{"compound": "Al-terminated Al3Ta(110) slab with adsorbed cyclo[CCCHCHCH]", "method": "rev-vdW-DF2", "shortest adsorbate-to-substrate C–Al bond distance [Å]": 2.03, "shortest adsorbate-to-substrate C–Ta bond distance [Å]": 2.53, "d_max(C-C) within the adsorbate [Å]": 1.48, "intra-adsorbate C–H bond length [Å]": 1.09}
{"compound": "CN adsorbed on Al-terminated θ-CuAl2(001)", "method": "rev-vdW-DF2", "remark": "the surface itself rearranges", "shortest adsorbate-to-substrate C–Al bond distance [Å]": 2.02, "shortest adsorbate-to-substrate N–Al bond distance [Å]": 1.94, "intra-adsorbate C–N bond length [Å]": 1.18}
{"compound": "cyclo[C(CHCH3)CHCHCHCH]* on Al/Ni-terminated NiAl(110)", "method": "rev-vdW-DF2", "shortest adsorbate-to-substrate C–Al bond distance [Å]": 2.11, "shortest adsorbate-to-substrate C–Ni bond distance [Å]": 2.12, "d_max(C-C) within the adsorbate [Å]": 1.52}
{"compound": "star-C4 adsorbed on Al/Ir-terminated IrAl(110)", "system": "star-C4: three bare carbon atoms around a fourth", "method": "rev-vdW-DF2", "shortest adsorbate-to-substrate C–Al bond distance [Å]": 2.00, "shortest adsorbate-to-substrate C–Ir bond distance [Å]": 1.85, "d_max(C-C) within the adsorbate [Å]": 1.48}